DFT results

With r²SCAN + SOC, we obtain for CuMnRhSe₄ (space group Imma, no. 74) a Mn orbital moment for magnetization along the a axis of 0.019 μ_B and a Mn orbital moment for magnetization along the c axis of 0.026 μ_B.
With r²SCAN, we obtain for the 197Au Mössbauer parameters of V₂CuAu (space group P4mm, no. 99) an Au quadrupole splitting of -1.50 mm/s, an electric field gradient V_zz at Au of -14.1 ×10²¹ V/m² and an asymmetry parameter of the electric field gradient at Au of 0.00.